DFT results

Ag$_{4}$Pb$_{2}$S$_{2}$Te$_{3}$Se in P1 by PET-OMat-S (machine-learned potential) -> K$_{0}$ 37 GPa
Mo$_{2}$Ru$_{4}$IrAl in R$\bar{3}$m by MACE-MPA-0 (machine-learned potential) -> K$_{0}$ 318 GPa
Ga$_{3}$AlPBi$_{3}$ in Pmm2 by HSE06 hybrid DFT -> K$_{0}$ 51 GPa
NaCuS in P4/nmm by PET-OMAD-S (machine-learned potential) -> K$_{0}$ 50 GPa
Cd2Hg2SSe3 in P3m1 by GGA-PBEsol -> K$_{0}$ 53 GPa
NbWSbP in Imm2 by GGA-PBEsol -> K$_{0}$ 181 GPa
CaZn$_{3}$Ge in P4mm by GGA-PBEsol -> K$_{0}$ 67 GPa
Y$_{4}$GaAs$_{5}$ in Imm2 by GGA-PBEsol -> K$_{0}$ 43 GPa
Al$_{4}$PAsSb$_{2}$ in Cm by MACE-MPA-0 (machine-learned potential) -> K$_{0}$ 64 GPa
AuCuIn$_{2}$Te$_{4}$ in I$\bar{4}$ by PET-OMAD-S (machine-learned potential) -> K$_{0}$ 48 GPa
rock-salt GaN in Fm$\bar{3}$m by GGA-PBEsol -> K$_{0}$ 231 GPa; vs measured: bulk modulus 208 GPa (NaCl type, high-pressure phase, equation-of-state fit, high-pressure X-ray diffraction)
FrK$_{2}$I$_{2}$Br in Cm by PET-MAD-S 1.6 (machine-learned potential) -> K$_{0}$ 10 GPa